DFT results

* In2AlP2As in P3m1, -3% biaxial strain in the (0001) plane: HSE06@PBE theoretical smallest direct gap 1.587 eV
* trigonal IrNi2PtSi2 in P3m1: PET-OMat-S (machine-learned potential) shear modulus (Hill average) 53.36 GPa, Young's modulus (Hill average) 144.6 GPa, elastic constant C11 303.6 GPa, elastic constant C12 169.0 GPa, elastic constant C13 127.2 GPa, elastic constant C33 162.0 GPa
* orthorhombic CaSn in Cmcm: revTPSS (remark: doubtful) mean Fermi velocity 3.896 10⁵ m/s
* tetragonal Bi2CaPb in P4/mmm: PET-OMat-S (machine-learned potential) volume 31 Å³/atom
* orthorhombic HfNbO8Zr2 in Pmm2, uniaxial strain ∥ [100]: -3%: GGA-PBEsol longest distance from Hf to its first shell of neighbours 2.070 Å, mean transverse strain 1.061 %
* orthorhombic Cd2S3Sn2Te in Pmmm: GGA-PBE lattice constant a 4.082 Å, lattice constant b 5.954 Å, lattice constant c 8.169 Å, density 5.738 g/cm³, mean distance to the nearest neighbour 2.851 Å, shortest distance from Te to its first shell of neighbours 2.977 Å
* orthorhombic HfO6Pb2Ti in Pmm2: SevenNet-l3i5 (machine-learned potential) (remark: without LO-TO splitting) highest zone-center phonon frequency 688 cm-1
* rhombohedral N5NbTi4 in R-3m, uniaxial strain ∥ [11-20]: +0.75%: GGA-PBE density of states within about 0.2 eV of the Fermi level 0.417 states/eV per atom, energy relative to the unstrained cell 0.707 meV/atom, uniaxial stress, positive in tension 3.032 GPa
* trigonal AlN2Sc in P3m1: GGA-PBE (remark: without LO-TO splitting) highest zone-center phonon frequency 656 cm-1
* cubic AgNa3O in Pm-3m: DFT-LDA volume 18 Å³/atom
* Ga7AlN8 in Cm, -0.5% uniaxial strain along [010]: HSE06@PBE theoretical band gap 3.2 eV
* rhombohedral Bi2O6SrTi in R32: DFT-LDA hole mass (harmonic mean over directions) 0.562 m_e